r²SCAN+rVV10 run on α-cristobalite SiO2(101) with 4.9 single Si-OH groups per nm², reaction O-SiH(NMe2)2* + H2O2 → O-Si(NMe2)2(OH)* + H2O (oxidant's insertion; following O-H* + SiH(NMe2)3 → O-SiH(NMe2)2* + HNMe2; the grafted Si is bonded to one O of the surface), lateral cell area of 1.63 nm² finished: R(Si-O) in the transition-state geometry, new bond = 2.76 Å, TS bond distance H-O, shorter of the two bonds formed in the reaction = 1.47 Å, TS bond distance H-O, longer of the two bonds formed in the reaction = 2.00 Å, TS bond length of the Si–H bond that is cleaved = 1.57 Å, d(O–O) at the TS (bond cleaved) = 1.75 Å, TS bond length of the O–H bond that is cleaved = 0.97 Å
transition-state theory on ωB97M-V//r²SCAN+rVV10 run on a-Al2O3 with an OH site density of 7.2 sites/nm², 1,3-diisopropylimidazol-2-ylidene adsorbed, cell footprint 2.22 nm², gas pressure set to 10 Pa (remark: not checked against measurements; one patch of a glass that a learned potential made; the slab has a lower form) finished: log10 of the equilibrium fractional coverage of the molecular (non-dissociated) precursor state at 250 °C, ignoring its reactions = 0.0